## RbAmW2O8 (space group C2/c, #15)
r²SCAN results
average Bader charge of Rb: 0.88 e
average Bader charge of Am: 2.23 e
average Bader charge of W: 3.07 e
average Bader charge of O: -1.16 e

## K2Tl3GaBr6 (space group C2/m, #12)
r2SCAN+rVV10 results
hole effective mass along the c axis: 0.43 mₑ
hole mass along the b-axis: 0.49 mₑ
effective mass of holes normal to the (100) plane: 27 mₑ

## Mg2Ir (space group Cmcm, #63)
r²SCAN results
stiffness matrix element C11: 163 GPa
stiffness matrix element C12: 98.7 GPa
stiffness matrix element C13: 70.4 GPa
stiffness matrix element C22: 188 GPa
stiffness matrix element C23: 45.3 GPa
stiffness matrix element C33: 203 GPa

## Mg6RhIr (space group Pmm2, #25)
r²SCAN results
average Bader charge of Mg: 1.48 e
average Bader charge of Rh: -4.19 e
average Bader charge of Ir: -4.68 e